rhombohedral MnFeO3 in R3, rhombohedral by PBEsol -> v_t (polycrystal) 3.429 km s⁻¹, Debye temperature from elastic wave velocities 539.0 K
monoclinic Ag3AuAl in Cm, monoclinic by PET-OMAD-S (machine-learned potential) -> v_t (polycrystal) 1.312 km s⁻¹, Debye temperature from elastic wave velocities 174.8 K
monoclinic Hg2Sn2BiAs3 in C2, monoclinic by PET-OMAD-S (machine-learned potential) -> v_t (polycrystal) 1.367 km s⁻¹, Debye temperature from elastic wave velocities 147.4 K
orthorhombic Fe2Co2Ni3Pt in Fmmm, orthorhombic by PET-OMat-S (machine-learned potential) -> v_t (polycrystal) 3.008 km s⁻¹, Debye temperature from elastic wave velocities 438.8 K
Fr3AtI2Br3Cl3 in Cm by PET-MAD-S 1.6 (machine-learned potential) -> v_t (polycrystal) 1.328 km s⁻¹, Debye temperature from elastic wave velocities 130.1 K
triclinic Be2Al2Si2P3N3 in P1, triclinic by PET-OMat-S+D3(BJ) (machine-learned potential) -> v_t (polycrystal) 5.229 km s⁻¹, Debye temperature from elastic wave velocities 746.5 K
orthorhombic In3GaN2As2 in Amm2, orthorhombic by PBEsol -> v_t (polycrystal) 2.226 km s⁻¹, Debye temperature from elastic wave velocities 274.7 K
MnAu5 in P-62m by HSE06 -> v_t (polycrystal) 1.347 km s⁻¹, Debye temperature from elastic wave velocities 174.9 K
tetragonal Hf4VMo3Ga4 in I-42m, tetragonal by PET-OMat-S (machine-learned potential) -> v_t (polycrystal) 1.998 km s⁻¹, Debye temperature from elastic wave velocities 258.7 K
monoclinic Na5BiF8 in C2/m, monoclinic by PBEsol (remark: doubtful: it relaxed to a cell whose proportions differ from the given one's by over 8%) -> v_t (polycrystal) 1.832 km s⁻¹, Debye temperature from elastic wave velocities 243.7 K
rhombohedral InAl3P2Sb2 in R3m, rhombohedral by PBEsol+D3(BJ)+SOC -> v_t (polycrystal) 2.783 km s⁻¹, Debye temperature from elastic wave velocities 315.8 K
triclinic Na2YAuI5Br in P1, triclinic by PBEsol -> v_t (polycrystal) 0.921 km s⁻¹, Debye temperature from elastic wave velocities 93.14 K
cubic Sc4NiPt3Sb4 in P-43m, cubic by PET-OMAD-S (machine-learned potential) -> v_t (polycrystal) 2.514 km s⁻¹, Debye temperature from elastic wave velocities 305.8 K
monoclinic Cd2HgZnTe4 in Pm, monoclinic by Stillinger-Weber (force field) -> v_t (polycrystal) 1.709 km s⁻¹, Debye temperature from elastic wave velocities 178.6 K
monoclinic Li4TiSnN4 in C2/m, monoclinic by PBEsol+U -> v_t (polycrystal) 4.826 km s⁻¹, Debye temperature from elastic wave velocities 749.6 K
orthorhombic NbAgCo2Ni2 in Imm2, orthorhombic by r2SCAN (remark: doubtful) -> v_t (polycrystal) 2.945 km s⁻¹, Debye temperature from elastic wave velocities 421.1 K